{"formula": "bare m-HfO₂(001) in a rearranged geometry after 1:2 exchange of oxygen for bromine at 5.7 O sites/nm²", "case": "reaction O(surface) + 2 HBr(g) → 2 Br(surface) + H2O(g), surface unit cell of 1.05 nm²", "xc": "rev-vdW-DF2//r2SCAN+rVV10", "remark": "not checked against measurements; a rebuilt layer, which a real surface needn't reach", "mean reaction energy (from zero up to this coverage) [eV]": -1.06, "mean reaction energy (from 2.8 per nm² up to this coverage) [eV]": -0.46}
{"formula": "α-cristobalite SiO₂(101) surface carrying 4.9 fluorine atoms per nm² on which 1.8 oxygen atoms per nm² have then been exchanged for 2 F apiece", "case": "reaction O(surface) + F2(g) → 2 F(surface) + 1/2 O2(g), surface unit cell of 1.63 nm²", "xc": "HSE06//r2SCAN+rVV10", "remark": "not checked against measurements", "mean reaction energy (from zero up to this coverage) [eV]": -3.78}
{"formula": "hydroxylated bixbyite Y₂O₃ (111) slab, 3.1 bridging OH per nm², 1.0 OH per nm² replaced by Cl", "case": "reaction OH(surface) + 1/2 Cl2(g) → Cl(surface) + 1/2 O2(g) + 1/2 H2(g), surface unit cell of 1.94 nm²", "xc": "RPBE//r2SCAN+rVV10", "remark": "not checked against measurements", "mean reaction energy (from zero up to this coverage) [eV]": 0.54}
{"formula": "NiAl(110) surface carrying 1.1 adsorbed oxygen atoms per nm², with no adsorbates beforehand", "case": "reaction H2O(g) → O(surface) + H2(g), surface unit cell of 0.92 nm²", "xc": "RPBE//r2SCAN+rVV10", "remark": "r2SCAN+rVV10 missed its lab check", "mean reaction energy (from zero up to this coverage) [eV]": -0.31}